First-principles data

Al<sub>15</sub>BC<sub>8</sub>S<sub>8</sub> (space group C2) by r2SCANh -> V/N 14.9 A^3/atom
AgMoO<sub>6</sub>As (space group P2<sub>1</sub>2<sub>1</sub>2<sub>1</sub>) by r2SCAN -> net magnetic moment μ 0.00 μB/atom